r2SCAN+rVV10 predicts that Mo(CO)6 adsorbed on a full inhibitor layer of acetic acid (bound by AcOH + OH* → C2H3O2* + H2O; 3.4 per nm²) on a-SiO2 with a surface OH coverage of 4.1 per nm² (1.45 nm² periodic slab model) (remark: not checked against measurements; one patch of a glass that a learned potential made; the slab has a lower form) has a non-dissociative adsorption energy (negative if bound) of -0.70 eV.